Simulation summary

Formula & Space group & Case & Method & Remark & Result \\
\hline
Mn$_{2}$CrTiS$_{6}$ & #146 & - & HSE06 hybrid DFT & not the ground state; doubtful: it includes the strain energy of another functional's geometry & formation energy per atom -1.04 eV/atom \\
Mg$_{3}$Cu$_{2}$Zn$_{2}$P$_{4}$ & #164 & -2.4% uniaxial strain along [11-20] & DFT (PBEsol) & - & volume 15.9 Å³/atom \\
Al6VCrMn8 & I4/mmm & - & r2SCAN meta-GGA & doubtful & transverse sound velocity v$_{t}$ of the polycrystalline aggregate 3.523 km s⁻¹; elastic Debye temperature θ$_{D}$ 480.8 K \\
Mg$_{5}$Ir$_{6}$Al & #71 & - & PET-OMat-S (machine-learned potential) & - & formation energy per atom -0.41 eV/atom \\